In vacancy near the amorphous-Al2O3/bixbyite-In2O3(001) interface, in the bixbyite In2O3 region, d = 3.7 Å from interface 1; HISS (remark: one site in one model; shallow levels aren't counted); ground-state defect charge q for εF at the valence-band maximum of In2O3 (bixbyite) 1 e; q_stable (EF = E_CBM of bixbyite In2O3) -3 e